compound, space group, system, theory, remark, barrier height for electron injection from GaAs (HSE06) [eV], hole barrier height Φh from GaAs (HSE06) [eV], "HSE06 barrier min(Φe, Φh) for injection from GaAs at the most stable surface [eV]"
magnesium nickel oxide (Mg3NiO4), No. 221, (100) surface plane, "band alignment (HSE06, as a correction to r²SCAN+U)", from the mean of two faces 0.4 eV apart, 3.21, 0.52, 0.52